First-principles data

At the r2SCAN level, the (0001) surface of Ti2Al (P63/mmc) shows a surface energy σ of 2.22 J/m^2.